Simulation summary

MoB3 (R-3m) by r²SCAN => volume 9 Å³ per atom
SnHfGe2O8 (Cm) by r²SCAN (remark: doubtful) => hole effective mass mh* harmonically averaged over directions 6.868 m₀
RhTi4 (R-3m) by GGA-PBEsol (remark: without LO-TO splitting) => highest phonon wavenumber at q = 0 (without LO–TO splitting) 266 cm⁻¹
FeCo2PdN (P4/mmm) by r²SCAN => a 3.767 Å, cell parameter along the c axis 3.887 Å, calculated density 8.853 g/cc, mean nearest-neighbour distance 2.052 Å, shortest N–neighbor distance in the first coordination shell 1.884 Å, maximum first-shell bond length around nitrogen 1.944 Å